Calculated properties

Task: estimate the WC result for Ge substituting for Ga in a sheet of GaAlSe3 (1 in 6) (remark: doubtful).
Answer: CBM depth below vacuum 4.88 eV

Task: estimate the PBEsol result for the (010) surface of Cd2Hg2STe3 (Cm) (4.5 Å film).
Answer: CBM depth below vacuum 3.72 eV

Q: What does LDA give for the (112̄0) NiPt₂Ti₃Ge₃ surface (P3m1) (4.1 Å thick layer)?
A: The CBM depth below vacuum is 4.16 eV.

Q: What does HISS give for a (001)-oriented slab of SnCaBa (thickness of about 10 Å, with substitution of the outermost Ba by Sr)?
A: The CBM depth below vacuum is 2.19 eV.